1. In3GaAl4O12 in R3: AM05 (remark: doubtful: it includes the strain energy of another functional's geometry) mixing enthalpy with respect to R3c GaAlO3 and R3c InAlO3 14.76 meV atom⁻¹
2. ordered In0.5Ga0.5AlO3 in R3: MACE-MPA-0 (machine-learned potential) (remark: doubtful: the cell and its end members may not have kept one structure) mixing enthalpy with respect to R3c GaAlO3 and R3c InAlO3 15.21 meV atom⁻¹